Simulation summary

[HSE06-D3(BJ)//r²SCAN+rVV10] amorphous SiO₂ with 4.1 OH/nm², reaction O-H* + Ta(NMe2)5 → O-Ta(NMe2)4* + HNMe2 (Ta(NMe2)5 = pentakis(dimethylamido)tantalum) at a full inhibitor layer of (dimethylamino)trimethylsilane (bound by SiMe3(NMe2) + H* → SiC3H9* + C2H7N; 2.8 per nm²), 1.45 nm² cell (remark: not checked against measurements; a higher saddle may lie on the way; one patch of a glass that a learned potential made; the slab has a lower form): energy of the transition state with respect to the separated reactants = 2.59 eV, Ea from the adsorbed state = 3.30 eV, inhibitor-induced shift in transition-state energy (inhibited minus uninhibited surface, each at its best site) = 3.83 eV